Relaxed structures from a DFT study of Pb on Ge's site at the Lomer edge dislocation in Ge (Fd-3m)

They can include metastable forms and reference structures, such as a clean host or a free molecule. Learned potentials proposed many of the starting structures, and made any amorphous part.

The defect in the dipole's cell (Ge559Pb), relaxed in r2SCAN:
560
Lattice="19.962 -20.1924 -2.0262 19.9653 20.1924 1.9898 0 0 16.0607" pbc="T T T"
Ge 20.054 -18.033 -0.016
Ge 22.157 -16.59 -0.02
Ge 18.184 -16.538 -0.012
Ge 20.49 -12.269 -0.018
Ge 24.499 -12.272 -0.023
Ge 16.586 -12.211 -0.014
Ge 12.657 -12.087 -0.012
Ge 10.644 -10.764 -0.01
Ge 14.661 -10.765 -0.013
Ge 18.558 -10.793 -0.015
Ge 22.498 -10.82 -0.022
Ge 26.567 -10.85 -0.025
Ge 8.648 -6.775 -0.008
Ge 12.641 -6.773 -0.012
Ge 16.515 -6.61 -0.014
Ge 20.389 -6.492 -0.019
Ge 24.422 -6.453 -0.023
Ge 28.542 -6.334 -0.005
Ge 32.675 -6.333 -0.008
Ge 10.643 -5.476 -0.01
Ge 6.785 -5.266 -0.008
Ge 14.504 -5.266 -0.012
Ge 18.35 -5.057 -0.017
Ge 22.327 -5.033 -0.021
Ge 26.392 -4.955 -0.021
Ge 34.824 -4.955 -0.028
Ge 9.399 -1.313 -0.009
Ge 11.89 -1.313 -0.01
Ge 5.642 -0.822 -0.003
Ge 15.646 -0.821 -0.015
Ge 1.616 -0.745 -0.001
Ge 19.674 -0.744 -0.016
Ge 23.707 -0.688 -0.017
Ge 37.511 -0.686 -0.032
Ge 27.765 -0.509 0.005
Ge 33.453 -0.508 -0.003
Ge 30.607 -4.86 0.083
Ge 19.688 -19.442 1.99
Ge 22.335 -15.157 1.988
Ge 18.361 -15.125 1.995
Ge 20.398 -13.694 1.99
Ge 24.425 -13.739 1.984
Ge 16.518 -13.581 1.994
Ge 10.645 -9.428 1.998
Ge 14.661 -9.425 1.994
Ge 18.557 -9.399 1.992
Ge 22.497 -9.368 1.986
Ge 26.561 -9.356 1.991
Ge 30.609 -9.34 1.983
Ge 8.632 -8.105 2
Ge 12.656 -8.103 1.996
Ge 16.585 -7.98 1.994
Ge 20.485 -7.919 1.989
Ge 24.497 -7.921 1.985
Ge 28.569 -7.847 1.994
Ge 10.644 -4.175 1.998
Ge 6.872 -3.906 2
Ge 14.418 -3.905 1.996
Ge 18.167 -3.64 1.99
Ge 22.147 -3.599 1.987
Ge 26.258 -3.493 1.985
Ge 34.961 -3.493 1.979
Ge 30.61 -3.248 2.009
Ge 8.873 -2.6 1.998
Ge 12.416 -2.601 1.997
Ge 5.195 -2.22 2.003
Ge 16.093 -2.218 1.992
Ge 20.041 -2.153 1.99
Ge 24.059 -2.108 1.987
Ge 37.157 -2.107 1.973
Ge 28.225 -1.968 1.981
Ge 32.992 -1.968 1.973
Ge 8.277 1.97 2.002
Ge 13.013 1.97 1.995
Ge 4.11 2.113 2.006
Ge 17.181 2.114 1.991
Ge 21.199 2.159 1.989
Ge 25.137 2.239 1.999
Ge 36.081 2.24 1.987
Ge 28.838 2.604 1.979
Ge 32.381 2.603 1.978
Ge 10.644 3.239 1.998
Ge 6.306 3.496 2.002
Ge 14.983 3.495 1.995
Ge 19.095 3.603 1.991
Ge 23.069 3.654 1.993
Ge 26.832 3.906 1.983
Ge 34.385 3.907 1.979
Ge 30.61 4.178 1.981
Ge 8.62 7.826 2
Ge 12.672 7.826 1.997
Ge 16.754 7.92 1.993
Ge 20.765 7.923 1.989
Ge 24.668 7.981 1.984
Ge 28.598 8.104 1.982
Ge 10.645 9.333 1.999
Ge 14.685 9.342 1.996
Ge 18.754 9.371 1.992
Ge 22.695 9.4 1.986
Ge 26.593 9.426 1.984
Ge 24.739 13.582 1.984
Ge 16.833 13.739 1.994
Ge 20.865 13.7 1.99
Ge 22.903 15.134 1.987
Ge 18.926 15.16 1.99
Ge 20.05 -18.035 3.997
Ge 22.153 -16.592 3.994
Ge 18.174 -16.547 3.997
Ge 20.49 -12.267 3.997
Ge 24.496 -12.276 3.994
Ge 16.585 -12.21 4.001
Ge 12.658 -12.086 4.003
Ge 26.563 -10.857 3.995
Ge 10.644 -10.763 4.005
Ge 14.661 -10.764 4.002
Ge 18.558 -10.792 4
Ge 22.499 -10.82 3.994
Ge 8.647 -6.774 4.007
Ge 12.641 -6.773 4.004
Ge 16.517 -6.609 4.002
Ge 20.391 -6.492 3.996
Ge 24.424 -6.453 3.992
Ge 28.555 -6.309 3.99
Ge 32.662 -6.31 3.987
Ge 10.643 -5.476 4.005
Ge 6.784 -5.266 4.008
Ge 14.505 -5.266 4.003
Ge 18.352 -5.057 3.998
Ge 22.331 -5.034 3.995
Ge 26.396 -4.957 3.991
Ge 34.82 -4.957 3.985
Ge 30.608 -4.774 4.007
Ge 9.399 -1.312 4.006
Ge 11.89 -1.313 4.005
Ge 5.638 -0.823 4.011
Ge 15.65 -0.822 4
Ge 1.608 -0.746 4.013
Ge 19.681 -0.746 3.998
Ge 23.721 -0.691 3.995
Ge 37.497 -0.69 3.981
Ge 27.826 -0.551 3.99
Ge 33.393 -0.551 3.982
Ge 7.866 0.554 4.009
Ge 13.422 0.555 4.002
Ge 3.764 0.694 4.013
Ge 17.525 0.695 3.998
Ge 21.564 0.75 3.995
Ge 25.595 0.828 3.994
Ge 35.624 0.829 3.982
Ge 29.362 1.313 3.986
Ge 31.856 1.313 3.986
Ge 10.645 4.774 4.006
Ge 6.436 4.957 4.01
Ge 14.854 4.957 4.003
Ge 18.918 5.036 3.998
Ge 22.894 5.066 3.999
Ge 26.748 5.268 3.99
Ge 34.471 5.268 3.986
Ge 30.611 5.478 3.989
Ge 8.593 6.307 4.007
Ge 12.696 6.306 4.005
Ge 16.827 6.453 4.001
Ge 20.856 6.498 3.999
Ge 24.735 6.611 3.992
Ge 28.612 6.774 3.99
Ge 32.607 6.776 3.986
Ge 14.694 10.836 4.011
Ge 18.757 10.823 4
Ge 22.697 10.795 3.993
Ge 26.593 10.766 3.991
Ge 24.669 12.212 3.992
Ge 12.684 12.346 4.017
Ge 16.756 12.271 4.002
Ge 20.768 12.273 3.996
Ge 19.108 16.594 3.999
Ge 23.088 16.551 3.995
Ge 21.212 18.039 3.995
Ge 19.688 -19.442 6.005
Ge 22.333 -15.159 6.002
Ge 18.36 -15.125 6.002
Ge 20.397 -13.695 6.002
Ge 24.421 -13.744 5.999
Ge 16.517 -13.581 6.009
Ge 10.645 -9.428 6.013
Ge 14.661 -9.425 6.01
Ge 18.558 -9.398 6.007
Ge 22.498 -9.368 6.001
Ge 26.567 -9.347 5.997
Ge 30.608 -9.336 5.995
Ge 8.631 -8.104 6.015
Ge 12.656 -8.103 6.011
Ge 16.585 -7.98 6.009
Ge 20.486 -7.919 6.004
Ge 24.498 -7.92 6
Ge 28.579 -7.83 5.996
Ge 10.644 -4.175 6.013
Ge 6.871 -3.905 6.015
Ge 14.419 -3.905 6.011
Ge 18.169 -3.64 6.005
Ge 22.151 -3.599 6.002
Ge 26.266 -3.493 5.998
Ge 34.953 -3.493 5.992
Ge 30.61 -3.237 5.996
Ge 8.872 -2.599 6.013
Ge 12.416 -2.601 6.013
Ge 5.194 -2.22 6.018
Ge 16.095 -2.218 6.007
Ge 20.045 -2.154 6.005
Ge 24.065 -2.11 6.002
Ge 37.151 -2.109 5.987
Ge 28.236 -1.967 5.998
Ge 32.981 -1.967 5.991
Ge 8.276 1.97 6.016
Ge 13.014 1.97 6.009
Ge 4.107 2.112 6.02
Ge 17.183 2.113 6.006
Ge 21.204 2.157 6.002
Ge 25.154 2.223 6.001
Ge 36.065 2.225 5.989
Ge 28.836 2.601 5.995
Ge 32.383 2.6 5.994
Ge 10.644 3.237 6.013
Ge 6.304 3.494 6.016
Ge 14.984 3.494 6.01
Ge 19.099 3.601 6.005
Ge 23.079 3.645 6.003
Ge 26.833 3.906 5.997
Ge 34.384 3.907 5.993
Ge 30.61 4.174 5.995
Ge 8.619 7.824 6.016
Ge 12.672 7.823 6.013
Ge 16.757 7.916 6.011
Ge 20.764 7.925 6.004
Ge 24.668 7.982 5.999
Ge 28.597 8.105 5.997
Ge 10.645 9.331 6.015
Ge 14.689 9.335 6.015
Ge 18.754 9.371 6.007
Ge 22.695 9.401 6.001
Ge 26.593 9.427 5.999
Ge 24.738 13.583 5.999
Ge 16.832 13.739 6.009
Ge 20.863 13.7 6.005
Ge 22.901 15.134 6.002
Ge 18.922 15.159 6.006
Ge 20.053 -18.033 8.011
Ge 22.156 -16.591 8.009
Ge 18.183 -16.538 8.008
Ge 20.489 -12.27 8.011
Ge 24.496 -12.277 8.004
Ge 16.585 -12.211 8.016
Ge 12.657 -12.087 8.018
Ge 26.563 -10.858 8
Ge 10.644 -10.764 8.02
Ge 14.66 -10.765 8.017
Ge 18.558 -10.793 8.014
Ge 22.497 -10.821 8.008
Ge 8.647 -6.774 8.023
Ge 12.641 -6.773 8.019
Ge 16.517 -6.609 8.017
Ge 20.391 -6.492 8.011
Ge 24.424 -6.453 8.006
Ge 28.555 -6.31 8.002
Ge 32.662 -6.31 7.999
Ge 10.643 -5.476 8.021
Ge 6.784 -5.266 8.023
Ge 14.505 -5.266 8.018
Ge 18.352 -5.057 8.013
Ge 22.331 -5.034 8.01
Ge 26.396 -4.957 8.005
Ge 34.82 -4.958 7.998
Ge 30.608 -4.774 7.985
Ge 9.399 -1.312 8.021
Ge 11.89 -1.313 8.02
Ge 5.638 -0.823 8.026
Ge 15.65 -0.822 8.015
Ge 1.608 -0.746 8.028
Ge 19.681 -0.746 8.013
Ge 23.721 -0.691 8.009
Ge 37.498 -0.69 7.994
Ge 27.826 -0.552 8.007
Ge 33.393 -0.551 7.999
Ge 7.866 0.554 8.024
Ge 13.422 0.555 8.017
Ge 3.764 0.694 8.028
Ge 17.525 0.695 8.013
Ge 21.564 0.75 8.01
Ge 25.595 0.827 8.008
Ge 35.624 0.829 7.996
Ge 29.362 1.313 8.004
Ge 31.856 1.313 8.003
Ge 10.645 4.772 8.021
Ge 6.435 4.956 8.024
Ge 14.855 4.955 8.017
Ge 18.92 5.034 8.012
Ge 22.894 5.066 8.006
Ge 26.748 5.268 8.004
Ge 34.471 5.268 8
Ge 30.61 5.478 8.001
Ge 8.593 6.304 8.022
Ge 12.696 6.303 8.019
Ge 16.83 6.448 8.016
Ge 20.857 6.497 8.01
Ge 24.735 6.611 8.006
Ge 28.612 6.774 8.004
Ge 32.607 6.776 8
Ge 14.688 10.845 8.018
Ge 18.757 10.823 8.015
Ge 22.696 10.795 8.008
Ge 26.593 10.766 8.006
Ge 24.669 12.212 8.007
Ge 16.755 12.272 8.016
Ge 20.767 12.273 8.011
Ge 12.674 12.363 8.019
Ge 19.104 16.594 8.014
Ge 23.086 16.551 8.01
Ge 21.209 18.038 8.011
Ge 19.696 -19.441 10.02
Ge 22.336 -15.157 10.018
Ge 18.36 -15.127 10.02
Ge 20.397 -13.695 10.018
Ge 24.424 -13.739 10.014
Ge 16.518 -13.581 10.024
Ge 10.645 -9.429 10.028
Ge 14.66 -9.425 10.024
Ge 18.557 -9.399 10.022
Ge 22.496 -9.369 10.015
Ge 26.561 -9.357 10.004
Ge 30.608 -9.341 10.006
Ge 8.632 -8.105 10.03
Ge 12.656 -8.104 10.026
Ge 16.584 -7.98 10.024
Ge 20.485 -7.92 10.019
Ge 24.497 -7.921 10.013
Ge 28.568 -7.847 9.999
Ge 10.644 -4.175 10.028
Ge 6.872 -3.905 10.03
Ge 14.418 -3.905 10.026
Ge 18.167 -3.64 10.02
Ge 22.147 -3.599 10.017
Ge 26.257 -3.493 10.01
Ge 34.961 -3.493 10.004
Ge 30.609 -3.248 9.983
Ge 8.873 -2.599 10.028
Ge 12.416 -2.601 10.028
Ge 5.195 -2.22 10.034
Ge 16.093 -2.218 10.023
Ge 20.041 -2.153 10.02
Ge 24.059 -2.108 10.017
Ge 37.157 -2.107 10.002
Ge 28.225 -1.968 10.015
Ge 32.992 -1.968 10.008
Ge 8.276 1.97 10.032
Ge 13.013 1.97 10.025
Ge 4.109 2.112 10.035
Ge 17.181 2.113 10.02
Ge 21.2 2.159 10.017
Ge 25.138 2.238 10.003
Ge 36.081 2.24 9.992
Ge 28.838 2.605 10.011
Ge 32.381 2.603 10.01
Ge 10.644 3.238 10.028
Ge 6.305 3.495 10.032
Ge 14.983 3.494 10.025
Ge 19.096 3.602 10.021
Ge 23.07 3.653 10.013
Ge 26.832 3.906 10.011
Ge 34.385 3.907 10.007
Ge 30.61 4.179 10.008
Ge 8.619 7.823 10.028
Ge 12.672 7.823 10.025
Ge 16.758 7.915 10.021
Ge 20.766 7.922 10.018
Ge 24.668 7.981 10.014
Ge 28.598 8.103 10.012
Ge 10.645 9.33 10.026
Ge 14.69 9.334 10.021
Ge 18.755 9.37 10.022
Ge 22.696 9.4 10.016
Ge 26.593 9.425 10.013
Ge 24.738 13.583 10.014
Ge 16.832 13.739 10.023
Ge 20.863 13.701 10.02
Ge 22.901 15.134 10.017
Ge 18.922 15.159 10.021
Ge 30.608 -4.858 11.911
Ge 20.054 -18.032 12.028
Ge 22.157 -16.59 12.025
Ge 18.18 -16.541 12.028
Ge 20.49 -12.269 12.027
Ge 24.499 -12.273 12.022
Ge 16.586 -12.211 12.032
Ge 12.658 -12.088 12.034
Ge 26.567 -10.85 12.02
Ge 10.644 -10.765 12.036
Ge 14.661 -10.765 12.032
Ge 18.558 -10.793 12.03
Ge 22.498 -10.82 12.024
Ge 8.648 -6.775 12.037
Ge 12.641 -6.773 12.034
Ge 16.515 -6.61 12.031
Ge 20.389 -6.492 12.026
Ge 24.422 -6.453 12.021
Ge 28.544 -6.333 11.997
Ge 32.674 -6.334 11.994
Ge 10.643 -5.476 12.036
Ge 6.785 -5.266 12.038
Ge 14.504 -5.266 12.034
Ge 18.349 -5.057 12.029
Ge 22.327 -5.033 12.025
Ge 26.392 -4.955 12.017
Ge 34.824 -4.956 12.01
Ge 9.399 -1.312 12.036
Ge 11.89 -1.313 12.035
Ge 5.641 -0.822 12.041
Ge 15.647 -0.821 12.03
Ge 1.615 -0.745 12.043
Ge 19.674 -0.744 12.027
Ge 23.708 -0.688 12.022
Ge 37.51 -0.687 12.007
Ge 27.768 -0.509 11.992
Ge 33.452 -0.508 11.984
Ge 7.867 0.555 12.039
Ge 13.421 0.555 12.032
Ge 3.768 0.695 12.043
Ge 17.52 0.696 12.028
Ge 21.556 0.752 12.025
Ge 25.563 0.852 12.009
Ge 35.655 0.854 11.996
Ge 29.359 1.311 12.018
Ge 31.86 1.311 12.018
Ge 10.645 4.774 12.036
Ge 6.436 4.957 12.039
Ge 14.854 4.957 12.032
Ge 18.918 5.036 12.028
Ge 22.894 5.065 12.024
Ge 26.747 5.267 12.02
Ge 34.472 5.267 12.015
Ge 30.611 5.477 12.018
Ge 8.593 6.307 12.037
Ge 12.696 6.306 12.034
Ge 16.827 6.452 12.031
Ge 20.856 6.497 12.027
Ge 24.735 6.611 12.022
Ge 28.612 6.773 12.02
Ge 32.607 6.775 12.016
Ge 14.694 10.835 12.025
Ge 18.758 10.822 12.029
Ge 22.697 10.794 12.023
Ge 26.594 10.765 12.021
Ge 24.669 12.212 12.022
Ge 12.685 12.345 12.022
Ge 16.756 12.27 12.03
Ge 20.768 12.273 12.026
Ge 19.108 16.593 12.029
Ge 23.088 16.551 12.026
Ge 21.212 18.039 12.026
Ge 19.696 -19.44 14.036
Ge 22.336 -15.156 14.033
Ge 18.36 -15.126 14.037
Ge 20.397 -13.695 14.034
Ge 24.425 -13.739 14.03
Ge 16.518 -13.581 14.039
Ge 10.645 -9.429 14.043
Ge 14.661 -9.425 14.04
Ge 18.558 -9.399 14.038
Ge 22.498 -9.368 14.031
Ge 26.569 -9.345 14.028
Ge 30.608 -9.339 14.025
Ge 8.632 -8.105 14.045
Ge 12.656 -8.104 14.041
Ge 16.585 -7.98 14.039
Ge 20.485 -7.919 14.035
Ge 24.499 -7.919 14.03
Ge 28.583 -7.83 14.026
Ge 10.644 -4.175 14.043
Ge 6.874 -3.906 14.045
Ge 14.416 -3.906 14.041
Ge 18.159 -3.641 14.036
Ge 22.126 -3.599 14.032
Ge 26.207 -3.495 14.028
Ge 35.012 -3.496 14.021
Pb 30.61 -3.125 14.029
Ge 8.874 -2.6 14.044
Ge 12.415 -2.601 14.043
Ge 5.2 -2.219 14.049
Ge 16.088 -2.218 14.038
Ge 20.029 -2.152 14.036
Ge 24.029 -2.107 14.033
Ge 37.187 -2.106 14.018
Ge 28.053 -1.863 14.029
Ge 33.164 -1.863 14.021
Ge 8.277 1.971 14.047
Ge 13.013 1.971 14.04
Ge 17.18 2.114 14.036
Ge 21.199 2.16 14.033
Ge 25.143 2.234 14.031
Ge 36.076 2.235 14.02
Ge 28.837 2.602 14.026
Ge 32.382 2.601 14.025
Ge 10.644 3.239 14.044
Ge 6.306 3.496 14.047
Ge 14.983 3.495 14.04
Ge 19.095 3.603 14.037
Ge 23.072 3.65 14.033
Ge 26.832 3.906 14.028
Ge 34.385 3.907 14.024
Ge 30.61 4.176 14.025
Ge 8.62 7.826 14.044
Ge 12.672 7.825 14.042
Ge 16.754 7.919 14.039
Ge 20.765 7.923 14.034
Ge 24.667 7.981 14.03
Ge 28.597 8.103 14.027
Ge 10.645 9.332 14.042
Ge 14.685 9.342 14.04
Ge 18.754 9.371 14.037
Ge 22.695 9.4 14.031
Ge 26.593 9.426 14.029
Ge 24.739 13.582 14.029
Ge 16.834 13.739 14.038
Ge 20.865 13.7 14.034
Ge 22.904 15.134 14.033
Ge 18.926 15.16 14.036
Ge 4.11 2.113 14.051
Ge 13.42 0.555 16.048
Ge 17.52 0.697 16.044
Ge 21.555 0.752 16.042
Ge 35.656 0.854 16.043
Ge 29.358 1.31 16.033
Ge 31.86 1.31 16.032
Ge 14.854 4.958 16.048
Ge 18.918 5.037 16.044
Ge 22.894 5.065 16.041
Ge 26.747 5.267 16.036
Ge 34.472 5.268 16.031
Ge 30.611 5.477 16.033
Ge 12.696 6.307 16.05
Ge 16.826 6.453 16.047
Ge 20.856 6.497 16.043
Ge 24.734 6.611 16.037
Ge 28.611 6.773 16.035
Ge 32.607 6.775 16.031
Ge 14.686 10.848 16.048
Ge 18.757 10.823 16.045
Ge 22.696 10.794 16.039
Ge 26.594 10.765 16.037
Ge 24.669 12.212 16.037
Ge 16.755 12.273 16.046
Ge 20.767 12.273 16.042
Ge 12.67 12.363 16.049
Ge 19.129 16.593 16.044
Ge 23.096 16.551 16.041
Ge 21.225 18.04 16.041
Ge 7.868 0.555 16.055
Ge 3.768 0.695 16.059
Ge 25.562 0.853 16.055
Ge 10.645 4.775 16.051
Ge 6.437 4.958 16.055
Ge 8.593 6.307 16.053
